{"compound": "4H-SiC", "space_group": "P63mc", "system": "Ge on Si's site next to Si on C's site, on the hexagonal site of Si and the quasi-cubic site of C, net spin 1 μB at charge +1 and 0 μB at charge 0", "method": "HSE06 + one-dimensional multiphonon theory", "remark": "the same atoms are lower as another defect; near or past the s-wave limit, so it only shows fast capture; such values missed their lab check badly, and real capture can be far faster", "direct multiphonon capture cross-section at 300 K (hole capture at charge 0) [cm²]": 3.7e-14, "direct multiphonon capture cross-section at 150 K (hole capture at charge 0) [cm²]": 5.3e-14, "direct multiphonon capture cross-section at 450 K (hole capture at charge 0) [cm²]": 2.9e-14, "direct multiphonon capture coefficient at 300 K (hole capture at charge 0) [cm³/s]": 3.4e-07, "activation energy of the capture cross-section near 300 K (hole capture at charge 0) [eV]": -0.01}